Calculated properties

With HSE06 + SOC, we obtain for electron transport in BaCu2O2 (I4_1/amd, tetragonal) a maximum power factor per unit relaxation time (PF/τ) at 300 K of 2.9 ×10¹⁰ W/(m K² s), a maximum power factor per unit relaxation time (PF/τ) at 600 K of 8.2 ×10¹⁰ W/(m K² s) and a maximum power factor per unit relaxation time (PF/τ) at 900 K of 15 ×10¹⁰ W/(m K² s).
Calculations on electron transport in N4Ti2Zr (Cmcm, orthorhombic) with r2SCAN + SOC (remark: The undoped crystal's own electrons and holes change the coefficient by 10 μV/K or more up to 10²⁰ per cm³ at 300 K, up to 10²¹ at 600 K and up to 10²¹ at 900 K, and the second set's often at heavier doping and lower temperature too. Those values, of which some even have their sign reversed, hang on the overlap, and on giving electrons and holes the same relaxation time. r2SCAN can close a real gap. HSE06 gives these bands no gap) yield a maximum power factor per unit relaxation time (PF/τ) at 300 K of 1.1 ×10¹⁰ W/(m K² s), a maximum power factor per unit relaxation time (PF/τ) at 600 K of 3.3 ×10¹⁰ W/(m K² s) and a maximum power factor per unit relaxation time (PF/τ) at 900 K of 6.1 ×10¹⁰ W/(m K² s).
With r2SCAN + SOC, we obtain for holes in the valence band of Bi4La2O9 (C2, monoclinic) a maximum power factor per unit relaxation time (PF/τ) at 300 K of 8.7 ×10¹⁰ W/(m K² s), a maximum power factor per unit relaxation time (PF/τ) at 600 K of 13 ×10¹⁰ W/(m K² s) and a maximum power factor per unit relaxation time (PF/τ) at 900 K of 14 ×10¹⁰ W/(m K² s).
Calculations on holes in the valence band of Ba3Cu2Mg2Sb4 (P-3m1, trigonal) with HSE06 + SOC yield a maximum power factor per unit relaxation time (PF/τ) at 300 K of 2.5 ×10¹⁰ W/(m K² s), a maximum power factor per unit relaxation time (PF/τ) at 600 K of 7.4 ×10¹⁰ W/(m K² s) and a maximum power factor per unit relaxation time (PF/τ) at 900 K of 14 ×10¹⁰ W/(m K² s).
With HSE06 + SOC, we obtain for holes in the valence band of double perovskite Ba2O6UZn a maximum power factor per unit relaxation time (PF/τ) at 300 K of 21 ×10¹⁰ W/(m K² s), a maximum power factor per unit relaxation time (PF/τ) at 600 K of 45 ×10¹⁰ W/(m K² s) and a maximum power factor per unit relaxation time (PF/τ) at 900 K of 53 ×10¹⁰ W/(m K² s).
Calculations on holes in the valence band of orthorhombic cesium lead bromide with HSE06 + SOC yield a maximum power factor per unit relaxation time (PF/τ) at 300 K of 11 ×10¹⁰ W/(m K² s), a maximum power factor per unit relaxation time (PF/τ) at 600 K of 17 ×10¹⁰ W/(m K² s) and a maximum power factor per unit relaxation time (PF/τ) at 900 K of 19 ×10¹⁰ W/(m K² s).
With r2SCAN + SOC, we obtain for electron transport in scandium tantalate (ScTaO4) (Pnc2, orthorhombic) a highest power factor normalised by the relaxation time at 300 K with a Seebeck coefficient of magnitude no less than 100 microvolts per K of 7.5 ×10¹⁰ W/(m K² s).
With HSE06 + SOC, we obtain for electrons in Sr2SiSe2S2 (P21/m) a maximum power factor per unit relaxation time (PF/τ) at 300 K of 5.3 ×10¹⁰ W/(m K² s), a maximum power factor per unit relaxation time (PF/τ) at 600 K of 19 ×10¹⁰ W/(m K² s) and a maximum power factor per unit relaxation time (PF/τ) at 900 K of 36 ×10¹⁰ W/(m K² s).
With HSE06 + SOC, we obtain for electron transport in Cu2S2Se2SnZn (Fmm2, orthorhombic) a highest power factor normalised by the relaxation time at 300 K with a Seebeck coefficient of magnitude no less than 100 microvolts per K of 1.4 ×10¹⁰ W/(m K² s), a highest power factor normalised by the relaxation time at 600 K with a Seebeck coefficient of magnitude no less than 100 microvolts per K of 4.3 ×10¹⁰ W/(m K² s) and a highest power factor normalised by the relaxation time at 900 K with a Seebeck coefficient of magnitude no less than 100 microvolts per K of 21 ×10¹⁰ W/(m K² s).
Calculations on electron transport in P2SrZn2 (P-3m1, trigonal) with HSE06 + SOC yield a maximum power factor per unit relaxation time (PF/τ) at 300 K of 17 ×10¹⁰ W/(m K² s), a maximum power factor per unit relaxation time (PF/τ) at 600 K of 51 ×10¹⁰ W/(m K² s) and a maximum power factor per unit relaxation time (PF/τ) at 900 K of 90 ×10¹⁰ W/(m K² s).
With HSE06 + SOC, we obtain for electron transport in AgF6V (P4_2/mcm, tetragonal) (remark: The electrons are so heavy that they may hop rather than move in bands, which the calculation assumes) a maximum power factor per unit relaxation time (PF/τ) at 300 K of 5.8 ×10¹⁰ W/(m K² s), a maximum power factor per unit relaxation time (PF/τ) at 600 K of 4.4 ×10¹⁰ W/(m K² s) and a maximum power factor per unit relaxation time (PF/τ) at 900 K of 3.4 ×10¹⁰ W/(m K² s).
Calculations on holes in the valence band of Au2BaS3SeSn (P1, triclinic) with HSE06 + SOC yield a maximum power factor per unit relaxation time (PF/τ) at 300 K of 3.6 ×10¹⁰ W/(m K² s), a maximum power factor per unit relaxation time (PF/τ) at 600 K of 9.3 ×10¹⁰ W/(m K² s) and a maximum power factor per unit relaxation time (PF/τ) at 900 K of 16 ×10¹⁰ W/(m K² s).
With r2SCAN + SOC, we obtain for holes in SrZrTeO6 (P-31c) a maximum power factor per unit relaxation time (PF/τ) at 300 K of 11 ×10¹⁰ W/(m K² s), a maximum power factor per unit relaxation time (PF/τ) at 600 K of 14 ×10¹⁰ W/(m K² s) and a maximum power factor per unit relaxation time (PF/τ) at 900 K of 15 ×10¹⁰ W/(m K² s).
Calculations on holes in the valence band of B2LaO6Sc (R-3, rhombohedral) with r2SCAN + SOC yield a maximum power factor per unit relaxation time (PF/τ) at 300 K of 21 ×10¹⁰ W/(m K² s), a maximum power factor per unit relaxation time (PF/τ) at 600 K of 26 ×10¹⁰ W/(m K² s) and a maximum power factor per unit relaxation time (PF/τ) at 900 K of 26 ×10¹⁰ W/(m K² s).
Calculations on holes in Sr2CaS3 (P-3m1) with HSE06 + SOC yield a highest power factor normalised by the relaxation time at 300 K with a Seebeck coefficient of magnitude no less than 100 microvolts per K of 8.4 ×10¹⁰ W/(m K² s).
With HSE06 + SOC, we obtain for electron transport in Be2CuGaSe4 (I-42m, tetragonal) a maximum power factor per unit relaxation time (PF/τ) at 300 K of 11 ×10¹⁰ W/(m K² s), a maximum power factor per unit relaxation time (PF/τ) at 600 K of 37 ×10¹⁰ W/(m K² s) and a maximum power factor per unit relaxation time (PF/τ) at 900 K of 67 ×10¹⁰ W/(m K² s).
With HSE06 + SOC, we obtain for electron transport in theta-alumina a maximum power factor per unit relaxation time (PF/τ) at 300 K of 2.6 ×10¹⁰ W/(m K² s), a maximum power factor per unit relaxation time (PF/τ) at 600 K of 7.2 ×10¹⁰ W/(m K² s) and a maximum power factor per unit relaxation time (PF/τ) at 900 K of 13 ×10¹⁰ W/(m K² s).
Calculations on holes in the valence band of C-type erbium disilicate with HSE06 yield a maximum power factor per unit relaxation time (PF/τ) at 300 K of 13 ×10¹⁰ W/(m K² s), a maximum power factor per unit relaxation time (PF/τ) at 600 K of 24 ×10¹⁰ W/(m K² s) and a maximum power factor per unit relaxation time (PF/τ) at 900 K of 27 ×10¹⁰ W/(m K² s).
Calculations on electron transport in AsBaMgPSr (Cmc2_1, orthorhombic) with r2SCAN + SOC yield a maximum power factor per unit relaxation time (PF/τ) at 300 K of 3.9 ×10¹⁰ W/(m K² s), a maximum power factor per unit relaxation time (PF/τ) at 600 K of 14 ×10¹⁰ W/(m K² s) and a maximum power factor per unit relaxation time (PF/τ) at 900 K of 29 ×10¹⁰ W/(m K² s).
Calculations on holes in CaMg2SbAs (P3m1) with HSE06 + SOC yield a maximum power factor per unit relaxation time (PF/τ) at 300 K of 4.6 ×10¹⁰ W/(m K² s), a maximum power factor per unit relaxation time (PF/τ) at 600 K of 13 ×10¹⁰ W/(m K² s) and a maximum power factor per unit relaxation time (PF/τ) at 900 K of 24 ×10¹⁰ W/(m K² s).
With HSE06 + SOC, we obtain for electrons in BaGaF5 (P212121) a maximum power factor per unit relaxation time (PF/τ) at 300 K of 3.1 ×10¹⁰ W/(m K² s), a maximum power factor per unit relaxation time (PF/τ) at 600 K of 8.7 ×10¹⁰ W/(m K² s) and a maximum power factor per unit relaxation time (PF/τ) at 900 K of 15 ×10¹⁰ W/(m K² s).
With r2SCAN + SOC, we obtain for electron transport in BeSe2Zn (Cm, monoclinic) a highest power factor normalised by the relaxation time at 300 K with a Seebeck coefficient of magnitude no less than 100 microvolts per K of 10 ×10¹⁰ W/(m K² s).
With r2SCAN + SOC, we obtain for electron transport in NbO8RhSr4 (Cmmm, orthorhombic) a maximum power factor per unit relaxation time (PF/τ) at 300 K of 9.0 ×10¹⁰ W/(m K² s), a maximum power factor per unit relaxation time (PF/τ) at 600 K of 17 ×10¹⁰ W/(m K² s) and a maximum power factor per unit relaxation time (PF/τ) at 900 K of 24 ×10¹⁰ W/(m K² s).
With HSE06 + SOC, we obtain for holes in the valence band of Ba2CaS4Sn (P2/m, monoclinic) a highest power factor normalised by the relaxation time at 300 K with a Seebeck coefficient of magnitude no less than 100 microvolts per K of 20 ×10¹⁰ W/(m K² s).
Calculations on holes in the valence band of sodium yttrium borohydride (NaY(BH4)4) (Cmcm, orthorhombic) with HSE06 + SOC yield a maximum power factor per unit relaxation time (PF/τ) at 300 K of 13 ×10¹⁰ W/(m K² s), a maximum power factor per unit relaxation time (PF/τ) at 600 K of 14 ×10¹⁰ W/(m K² s) and a maximum power factor per unit relaxation time (PF/τ) at 900 K of 13 ×10¹⁰ W/(m K² s).
Calculations on holes in the valence band of Cd2HgMgSe4 (I-42m, tetragonal) with HSE06 + SOC yield a maximum power factor per unit relaxation time (PF/τ) at 300 K of 7.1 ×10¹⁰ W/(m K² s), a maximum power factor per unit relaxation time (PF/τ) at 600 K of 24 ×10¹⁰ W/(m K² s) and a maximum power factor per unit relaxation time (PF/τ) at 900 K of 46 ×10¹⁰ W/(m K² s).
With HSE06 + SOC, we obtain for electron transport in AlBCu2S4 (I-4, tetragonal) a highest power factor normalised by the relaxation time at 300 K with a Seebeck coefficient of magnitude no less than 100 microvolts per K of 2.9 ×10¹⁰ W/(m K² s) and a highest power factor normalised by the relaxation time at 600 K with a Seebeck coefficient of magnitude no less than 100 microvolts per K of 25 ×10¹⁰ W/(m K² s).
With r2SCAN + SOC, we obtain for holes in SrCaTe2 (R-3m) a maximum power factor per unit relaxation time (PF/τ) at 300 K of 5.2 ×10¹⁰ W/(m K² s), a maximum power factor per unit relaxation time (PF/τ) at 600 K of 14 ×10¹⁰ W/(m K² s) and a maximum power factor per unit relaxation time (PF/τ) at 900 K of 24 ×10¹⁰ W/(m K² s).
With HSE06 + SOC, we obtain for holes in the valence band of CrN3Sr2 (P-1, triclinic) a maximum power factor per unit relaxation time (PF/τ) at 300 K of 15 ×10¹⁰ W/(m K² s), a maximum power factor per unit relaxation time (PF/τ) at 600 K of 16 ×10¹⁰ W/(m K² s) and a maximum power factor per unit relaxation time (PF/τ) at 900 K of 14 ×10¹⁰ W/(m K² s).
With r2SCAN + SOC, we obtain for holes in the valence band of B7Tb3W (Cmcm, orthorhombic) (remark: The undoped crystal's own electrons and holes change the coefficient by 10 μV/K or more up to 10²¹ per cm³ at 300 K, up to 10²¹ at 600 K and up to 10²¹ at 900 K, and the second set's often at heavier doping and lower temperature too. Those values, of which some even have their sign reversed, hang on the overlap, and on giving electrons and holes the same relaxation time. r2SCAN can close a real gap. In the DFT code and without spin-orbit coupling, HSE06 gives these bands no gap) a maximum power factor per unit relaxation time (PF/τ) at 300 K of 16 ×10¹⁰ W/(m K² s), a maximum power factor per unit relaxation time (PF/τ) at 600 K of 12 ×10¹⁰ W/(m K² s) and a maximum power factor per unit relaxation time (PF/τ) at 900 K of 5.0 ×10¹⁰ W/(m K² s).
With HSE06 + SOC, we obtain for electrons in Cu2MgGeTe4 (I-42m) a maximum power factor per unit relaxation time (PF/τ) at 300 K of 5.0 ×10¹⁰ W/(m K² s), a maximum power factor per unit relaxation time (PF/τ) at 600 K of 14 ×10¹⁰ W/(m K² s) and a maximum power factor per unit relaxation time (PF/τ) at 900 K of 25 ×10¹⁰ W/(m K² s).
Calculations on electrons in BaGa2SiS6 (P1) with r2SCAN + SOC yield a highest power factor normalised by the relaxation time at 300 K with a Seebeck coefficient of magnitude no less than 100 microvolts per K of 3.5 ×10¹⁰ W/(m K² s) and a highest power factor normalised by the relaxation time at 600 K with a Seebeck coefficient of magnitude no less than 100 microvolts per K of 19 ×10¹⁰ W/(m K² s).